Calculations on HfZrMoN3 (space group P-3m1) with DFT (PBEsol) yield a theoretical band gap of 0.0 eV.
Calculations on SrLaCuO4 (space group #65) (biaxially strained by -2.4% in the (001) plane, cell otherwise fixed) with LDA+U yield a theoretical band gap of 0.0 eV.